DFT results

Crystal, Symmetry, Case, Functional, Remark, Result
Si-I, -, "fluorine at an interstitial site (Fᵢ), charge +1, C2 symmetry, local vibrational mode: the only one, an asymmetric Si-F-Si stretch", r²SCAN, -, "harmonic wavenumber ν̃ 603 cm-1; harmonic vibrational frequency (64-site supercell, single k-point) 622 cm-1"
α-quartz SiO₂, -, "carbon–potassium complex (C_Si–Kᵢ), charge +1, C1 symmetry, local vibrational mode: the 4th highest of 4, in a phonon gap", r²SCAN, "its lab check passed, but had no case like this; may depend on the cell's size and k-points", harmonic wavenumber ν̃ 917 cm-1; harmonic vibrational wavenumber after ¹²C → ¹³C isotopic substitution of the defect's C 911 cm-1
beta-Si₃N₄, -, "carbon–vacancy complex (C_Si–V_N), charge +1, Cs symmetry, local vibrational mode: the highest of 2, mainly a stretch of N-C", PBEsol at r2SCAN's lattice, -, harmonic wavenumber ν̃ 1294 cm-1
hydroxylated (-111) surface of monoclinic HfO₂ with 2.3 terminal OH/nm² and 2.3 bridging OH/nm², -, "band of the O-H stretch of OH bonded to Hf (one mode per cell) at the reacting site before the step O-H* + Hf(OMe)4 → O-Hf(OMe)3* + MeOH, simulation cell of 1.3 nm²", rev-vdW-DF2, such values missed their lab check in r2SCAN+rVV10, band position (harmonic approximation) 3684 cm-1
4H-SiC, -, "boron–carbon complex (B_Si–Cᵢ), 4H polytype, charge 0, Cs symmetry, local vibrational mode: the 2nd highest of 5", RPBE at r2SCAN's lattice, -, harmonic wavenumber ν̃ 1059 cm-1
theta-Al2O3, C2/m, "N on O's site next to a vacancy of Al, charge +3, at a 3-fold site of O, Cs symmetry, local vibrational mode: the 2nd highest of 2", r²SCAN, "its lab check passed, but had no case like this", harmonic wavenumber ν̃ 1060 cm-1; harmonic frequency ω with nitrogen-15 substituted for the defect's nitrogen-14 atom 1038 cm-1